Simulation summary

We ran r2SCAN+U on Rb$_3$Cu$_7$O$_5$ in P-62c and found that its ΔH$_f$ is -0.8 eV per atom.
We ran DFT-r2SCAN on wurtzite Ge$_{0.5}$Si$_{0.5}$(10-10) surface in P6$_3$mc and found that its surface energy σ is 1.1 J/m2.